Computed values

- ordered Sn0.875Si0.125 [I-42m, tetragonal]: LDA density of states within about 0.4 eV of the Fermi level 0.421 states/eV per atom
- TiAl (110) surface [Pmmm, orthorhombic], t_film = 9.5 Å: PBEsol surface energy 1.59 J/m²
- ZrTiSnSiO8 [I-4m2]: mBJ hole mass (harmonic mean over directions) 4.591 m_e
- ordered Sb2Se2.5S0.5, ultrathin sheet: r²SCAN (remark: doubtful: it includes the strain energy of another functional's geometry) energy of mixing from Sb2S3 and Sb2Se3 as such sheets -3.984 meV/atom
- α-quartz GeO2: PBE theoretical band gap 3.22 eV [expt.: band gap = 6.6 eV (hexagonal, quartz type)]
- Ni3Fe [I4/mmm, tetragonal]: PBE lattice constant a 3.543 Å, lattice constant c 7.085 Å, density 8.663 g/cm³, mean distance to the nearest neighbour 2.505 Å, shortest distance between two atoms 2.505 Å
- Al3PAs2 [P3m1]: PET-OMat-S (machine-learned potential) energy of formation -0.52 eV per atom
- AgCuCl2 (11-20) surface [P3m1, trigonal], t_film = 5.9 Å: PBEsol (remark: doubtful: it includes the strain energy of another functional's geometry) surface energy 0.02 J/m²